Formula; Symmetry; Case; Theory; Result
HfCo2; Fd-3m; neutral Co-on-Hf antisite, 24-atom cell; DFT (PBEsol); "mean outward shift of the defect site's first shell of neighbours -0.054 Å; largest shift of a host atom 0.230 Å"
(10-10)-oriented ZnMgO2 surface; R-3m, No. 166; film 5.3 angstroms in thickness; DFT (PBE); electron affinity 3.81 eV